Computed values

| formula | symmetry | case | theory | remark | isolated-step energy per unit length (extrapolated from terrace widths of 6.0 to 13.8 Å) [meV/Å] |
|---|---|---|---|---|---|
| TiN | Fm-3m | B step (close-packed, with a triangular microfacet) on the Ti-ended (111) surface, unreconstructed, one layer high | RPBE on rescaled PBEsol geometries | the same calculation in r2SCAN+rVV10 missed its lab check; the unreconstructed terrace may be unstable against steps | -186.6 |